First-principles data

Formula & Space group & Method & Enthalpy of formation [eV/atom] \\
\hline
Al₄MnPd₃ & P4/mmm & r2SCAN & -0.73 \\
Cl₈CrCsK₂ & P2/m & r2SCAN+U+rVV10 & -1.60 \\